Computed values

YLuSe2F2(11-20) in R-3m, 6.1 Å thick layer by DFT-PBE → electron affinity 2.92 eV